{"formula": "Cu with 0.12% Ta, 200 nm grains and Σ5(100) twist boundaries", "xc": "DFT-PBE", "segregation energy [eV]": -0.638}
{"formula": "Nb2Sn5", "sg": "P-1", "case": "(001) surface, another cut", "xc": "r²SCAN+rVV10", "surface energy [J/m²]": 0.7}
{"formula": "GaAs with Be impurities at 10^18.85 cm⁻³, grown at 900 °C under conditions corresponding to 0.5 on a scale from anion-poor (0) to anion-rich (1)", "xc": "VASP (PBEsol with hybrid band edges)", "log10 of the holes per cm³": 18.85, "acceptor level [eV]": 0.0202, "log10 of the compensating charge per cm³": 15.48, "supersaturation [eV]": -0.622}
{"formula": "Gd2Ru2Al", "sg": "C2/c", "case": "(11-1) surface", "xc": "RPBE", "remark": "on (11−1), nearest to Ru", "barrier to splitting gaseous N2 in RPBE [eV]": 0.27, "barrier to splitting adsorbed N2 in RPBE [eV]": 1.33, "transition-state energy for splitting N2 in RPBE [eV]": 0.27, "energy of N2's fragments side by side in RPBE [eV]": -1.28}
{"formula": "ZrTeI", "sg": "Pmmn, orthorhombic", "xc": "r²SCAN+rVV10", "calculated band gap [eV]": 0.0}
{"formula": "ScNa₂Br₄F", "sg": "P4/mmm, tetragonal", "xc": "r²SCAN+rVV10", "calculated least direct gap [eV]": 3.56}
{"formula": "Al₂SrGeO₆", "sg": "C2/c, monoclinic", "xc": "DFT (r2SCAN)", "formation energy [eV per atom]": -2.8}
{"formula": "Pb₂Ni₂ZrSc", "sg": "P4̄m2, tetragonal", "case": "(001) face", "xc": "DFT (r2SCAN)", "adsorption energy of whole CH4 in r2SCAN [eV]": -0.22}
{"formula": "LuLa₄", "sg": "I4/m, tetragonal", "case": "(121) face", "xc": "r²SCAN+rVV10", "work function [eV]": 3.3}
{"formula": "IrTaTe₄", "sg": "Pmn2₁, orthorhombic", "xc": "r²SCAN+rVV10", "exfoliation energy [meV/Å²]": 22.6, "exfoliation energy without the dispersion term [meV/Å²]": 5.1}
{"formula": "Pb₂TlCl₂F₅", "sg": "R3m, rhombohedral", "xc": "r²SCAN+rVV10", "formation energy [eV per atom]": -1.9}
{"formula": "K7NaSc8Cl16F16", "sg": "Fmm2", "case": "(100) surface", "xc": "DFT (r2SCAN)", "surface energy [J/m²]": 0.4}
{"formula": "TaSrKO₄", "sg": "I4mm, tetragonal", "xc": "hybrid DFT (HSE06)", "calculated least direct gap [eV]": 3.81}
{"formula": "TiSnO3", "sg": "R-3c", "xc": "DFT (r2SCAN)", "density [g/cm³]": 5.97, "cohesive energy [eV/atom]": 5.65}
{"formula": "SrCu4Sn2", "sg": "I4/mcm", "case": "(100) surface", "xc": "DFT-PBE", "work function [eV]": 3.0}
{"formula": "Sc₃Te₄I", "sg": "Cm, monoclinic", "xc": "the study of doping limits (r²SCAN+rVV10, against HSE06's band edges)", "p-type doping limit above the valence-band top [eV]": 0.46, "n-type doping limit below the conduction-band bottom [eV]": -0.12}